Computed values

We ran r2SCAN molecular dynamics on one impact of a neutral 50 eV Ar atom on Si(100)-(2×1):Cl with one Cl per dimer Si atom (incident at 55° from the normal, on a line that passes 1.76 Å from Cl 1.9 Å above the top and 0.50 Å from Cl 1.9 Å above the top, slab at 0 K, depths below the host's highest atom, negative above it) (remark: one trajectory, not a mean) and found that its gain in potential energy (at 26.6 fs) is 2.88 eV, its gain in potential energy (at 31.1 fs) is 7.90 eV, its gain in potential energy (at 37.6 fs) is 21.65 eV, its gain in potential energy (at 66.6 fs) is 7.99 eV, its gain in potential energy (at 99.3 fs) is 16.48 eV and its gain in potential energy (at 121.6 fs) is 22.02 eV.
We ran r2SCAN molecular dynamics on one impact of a neutral 6.8 eV Xe atom on clean Pt(111) surface (impact at 30° to the surface normal on a slab at 0 K, incoming line at perpendicular distances of 1.18 and 1.58 Å from two uppermost Pt atoms, depth positive below the highest host atom and negative above) (remark: one trajectory, not a mean) and found that its gain in potential energy (at 1.3 fs) is -0.07 eV, its gain in potential energy (at 24 fs) is -0.11 eV, its gain in potential energy (at 44.4 fs) is -0.04 eV, its gain in potential energy (at 65.1 fs) is 0.46 eV, its gain in potential energy (at 88.1 fs) is 3.05 eV and its gain in potential energy (at 93.9 fs) is 3.50 eV.
We ran r2SCAN molecular dynamics on one impact of a neutral 15 eV He atom on clean W(100) surface (incident at 90° to the surface plane, undeflected path 0.77 and 1.23 Å from W atoms at the top and 1.5 Å below it, respectively, target temperature 0 K, depth increasing inward from the highest host atom) (remark: one trajectory, not a mean) and found that its gain in potential energy (at 0.5 fs) is 0.03 eV, its gain in potential energy (at 2.9 fs) is 0.12 eV, its gain in potential energy (at 5.3 fs) is 0.32 eV, its gain in potential energy (at 7.8 fs) is 1.21 eV, its gain in potential energy (at 11.1 fs) is 9.76 eV and its gain in potential energy (at 14.1 fs) is 3.25 eV.